Computed values

[LDA] triclinic zinc molybdate: formation enthalpy = -2.04 eV/atom; vs measured: formation enthalpy = -1139.7 kJ/mol
[MS2] alpha-BaZn2As2 in Pnma: formation enthalpy = -0.71 eV/atom
[SCAN] SrMg3SiN4 in I4_1/a, no. 88: computed E_gap = 3.13 eV; vs measured: optical gap = 3.9 eV (tetragonal, UCr4C4-type)
[r2SCANh] tetragonal CsAuI3 perovskite in I4/mmm, on the r2SCAN+rVV10 structure: computed E_gap = 0.83 eV; vs measured: band gap = 1.31 eV
[vdW-DF3-opt2] vanadium aluminum carbide MAX phase: stiffness matrix element C33 = 330 GPa, stiffness matrix element C44 = 153 GPa, stiffness matrix element C66 = 135 GPa
[BEEF-vdW] PbVO3Cl in Pnma, no. 62: volume = 18.2 Å^3/atom
[AM05] dinickel silicide (Ni2Si) in Pnma, no. 62: formation enthalpy = -0.66 eV/atom; vs measured: formation enthalpy = -132 kJ/mol, or -0.455 eV/atom (anti-PbCl2 type, low-temperature form, 298 K)
[RPBE] L12 NbRh3: bulk modulus B = 238 GPa